Computed values

Calculations on a-Mg0.9Hf0.1O1.1 deposited on 1L WSe2 with r2SCAN with hybrid band edges (remark: a learned potential made the glass; this method failed its lab check) yield a conduction band discontinuity ΔEc (positive if higher in Mg0.9Hf0.1O1.1) of 2.416 eV and a valence band discontinuity ΔEv (positive if higher in WSe2) of 1.674 eV.

With r2SCAN+rVV10 with HSE06 band edges, we obtain for Pd(001) on C(111) (diamond structure) a Schottky barrier Φn of 3.84 eV.